DFT results

| formula | symmetry | system | theory | calculated electronic band gap [eV] |
|---|---|---|---|---|
| MnCo3 | I4/mmm | - | HSE06 | 0.0 |
| CsMgInAs2 | C2/m | (0 1 0) facet, 8.8 Å film | AM05 | 0.6 |
| Ca4Zn3In | I4/mmm | (1 0 0) facet, 5.2 Å film | HSE06 | 0.0 |
| YbRu2Si2 | - | (100) thin film, about 8 Å thick, with Au for the outermost Ru | HSE06 | 0.0 |